{"formula": "antifluorite Mg2Pb", "xc": "r2SCAN", "formation energy per atom [eV/atom]": -0.2, "expt.": "formation enthalpy = -52.72 kJ/mol"}